Simulation summary

the aqueous cleavage of the Ti-O bond of Ti(OH)3-OTi(OH)3 (a cluster model of TiO2) by water, 3 further explicit waters, in pure water, hydrolysis
functional: LC-ωPBE-D3(BJ)/SMD//B3LYP-D4
remark: this method missed its lab check; the metal has fewer neighbors than in many solids, so may react far more easily than its film; the metal may hold too few waters; ωB97M-V's barriers on metals are below measured ones; forms with a further bridge, which can be much lower, were left out
Gibbs free energy barrier at 25 °C (largest rise from the reactants or any preceding minimum): 46.4 kJ mol⁻¹
log₁₀(k_TST/s⁻¹) per bond (pure H₂O, 25 °C): 4.7

P_S point defect in suspended monolayer 1T-PtS2
functional: rev-vdW-DF2
remark: not checked against measurements
formation energy when neutral (from black P and α-S): 1.07 eV